Calculated properties

Q: What does r2SCAN on HSE06 geometries give for a missing oxygen atom in quartz (SiO2) (P3221, no. 154) (charge +1, spin 1/2, about C1 symmetry, nucleus: Si with 4 O at 1.58 to 1.82 Å, part of the defect, 4.45 Å from the atom with the most spin) (remark: this charge is never the stable one; the isotropic part lacks core polarization)?
A: The ²⁹Si isotropic hyperfine coupling constant is -0.01 MHz and the A_dip(²⁹Si) (A∥ = A_iso + 2A_dip) is -0.29 MHz.

Q: What does r2SCAN+rVV10 give for the reaction TaCl5 → TaCl4* + Cl* at a full inhibitor layer of aniline (bound by aniline → C6H6N* + ½ H2; 2.6 per nm²) on bare Mo(110) slab (1.54 nm² cell) (remark: an unconfirmed saddle; the inhibitors move aside, over an unknown barrier)?
A: The atoms-in-molecules (AIM) charge of the reacting Mo atom at the transition state is 0.34 e, the atoms-in-molecules (AIM) charge of the reacting Ta atom at the transition state is 2.40 e and the atoms-in-molecules (AIM) charge of the reacting Cl atom at the transition state is -0.63 e.

Q: What does rev-vdW-DF2 give for the reaction Al(acac)(CH3)2* → Al(CH3)2* + acac* on Ru(0001) (acac: acetylacetonate) (remark: this method missed its lab check; a pose with a barely broken bond is lower; only an estimate, as no saddle converged; further bonds break past the saddle)?
A: The intrinsic activation energy of the surface step, from the adsorbed reactant is 1.05 eV.

Q: What does r2SCAN give for cubic Ge (Fd-3m, no. 227) (in tension along [111], other stresses relaxed)?
A: The true tensile stress at 15% strain is 14.2 GPa, the true tensile stress at 17.5% strain is 14.5 GPa, the true tensile stress at 20% strain is 14.2 GPa and the true tensile stress at 22.5% strain is 12.9 GPa.

Q: What does r2SCAN with a full core hole give for an O atom (neighbours Ga at 1.83 Å (which has 4 O), Zn at 1.98 Å (5 O), In at 2.04 Å (5 O)) in amorphous InGaZnO4 (defect-free, quenched sample 3, 1 eV broadening, energy scale calibrated to ZnO's measured peak) (remark: such values missed their lab check; a learned potential made the glass)?
A: The oxygen K-edge XAS onset (0.25 Mb cross-section threshold) is 531.66 eV, the absorption-weighted mean photon energy ⟨E⟩ at the O K edge from 528 to 548 eV is 538.50 eV, the O K-edge XANES peak energy (peak 1 of 4) is 533.7 eV, the O K-edge photoabsorption peak location (no. 2 of 4) is 535.2 eV, the O K-edge XAS peak energy E_peak (3rd of 4) is 538.1 eV and the photon energy of the 4th of 4 absorption maxima at the oxygen K edge is 544.2 eV.

Q: What does HISS give for one added water molecule (whole or as two hydroxyls) in amorphous Ga2O3 (at a site beside a void where it rests at charge 0 as two hydroxyls, with O bonded to Ga at 1.90 Å, Ga at 1.97 Å, and O bonded to Ga at 1.91 Å, Ga at 2.02 Å, Fermi level at the conduction band minimum, against water vapour) (remark: a learned potential made the glass; not checked against measurements, and a related check on crystals missed; without dispersion; one site in one model)?
A: The charged-state formation energy (q = 0) is -0.71 eV.

Q: What does r2SCAN+rVV10 give for a supported Cu_5 cluster on bare c-TaN(100) with a distorted substrate (unreacted with the surface) (remark: this method missed its lab check; the slab's magnetism may be an artefact; a soft, vacancy-free slab, unlike the real crystal; the flat form isn't level)?
A: The energy of the heaped or upright form less the flat-lying form is 0.01 eV.

Task: estimate the TASK result for interstitial H near the interface of Si3N4 on the polar faces of GaN (5.4 Å into the GaN from interface 2, the N face, (000-1), of GaN against Si3N4, bonded to 1 Ga + 1 N at charge +1, bonded to 3 Ga at charge -1) (remark: one site in one model; the H stays a proton, with its electrons on the stack's own atoms; the same calculation in HSE06 missed its lab check).
Answer: effective correlation energy U (negative for negative-U behavior), charge state 0 -2.06 eV

Task: estimate the ωB97X-D3(BJ) result for the transition state of the gas-phase silylation Ga(CH3)3 + SiH4 → Ga(SiH3)(CH3)2 + CH4 (singlet path).
Answer: d(H–C) of the forming bond 1.54 angstrom and MBO(H···C) for the bond being formed 0.32

Task: estimate the harmonic transition-state theory on r2SCAN+rVV10//rev-vdW-DF2 result for the Pt(CH3)2(CO)* → Pt(CH3)2* + CO* reaction on silicon-terminated PtSi(011) (axes b < a < c) (remark: the same calculation in rev-vdW-DF2 missed its lab check on barriers).
Answer: log10 of the forward rate constant in s⁻¹ at 200 °C 9.0, log10 of the forward rate constant in s⁻¹ at 300 °C 9.6 and log10 of the forward rate constant in s⁻¹ at 400 °C 10.1

Task: estimate the rev-vdW-DF2 result for SiH4 adsorbed on Si-terminated CoSi2(111) (remark: this method missed its lab check; an adsorbed state has a lower form, perhaps behind a barrier).
Answer: adsorption energy, with more negative values meaning stronger binding -0.21 eV

Task: estimate the r2SCAN result for a Ga atom (bonded to 4 O at 1.84 to 1.93 Å) in amorphous In-Ga oxide (In:Ga = 1:1) (defect-free, quenched sample 1) (remark: such values missed their lab check; a learned potential made the glass).
Answer: nuclear quadrupole coupling constant C_Q of ⁷¹Ga -19.8 MHz and quadrupolar asymmetry 0.81